| crystal | symmetry | method | remark | energy relative to the composition-weighted average of As3Se2 and As3S2 in their R-3m forms [meV/atom] |
|---|---|---|---|---|
| As9 S2 Se4 | P-1 | vdW-DF-C09 | doubtful: it includes the strain energy of another functional's geometry | 4.374 |